DFT results

## Y3C (Immm)
rev-vdW-DF2 results
formation energy from the elements: -0.2 eV per atom